r2SCAN meta-GGA gives Ni2MgLa2 (space group #71) a saturation magnetic polarisation Js of 0.031 T and a Fermi-level spin polarization of 5 %.